DFT results

According to r²SCAN on HSE06 geometries, a lithium atom occupying a magnesium lattice site (Li_Mg) in MgO (net charge +1, S = 1 spin state, roughly Cs-symmetric) (remark: HSE06, which gave the structure, may spread the hole too far) has a net unpaired spin on all lithium atoms combined of 0.00 electrons, a net unpaired spin on all magnesium atoms combined of -0.07 electrons and a net unpaired spin on all oxygen atoms combined of 2.07 electrons.